1. BaSrCd₂As₄O₁₄ (space group P1): r2SCAN (remark: doubtful: it includes the strain energy of another functional's geometry) formation energy referenced to the P1̄ phases of BaCdAs₂O₇ and SrCdAs₂O₇ 4.398 meV per atom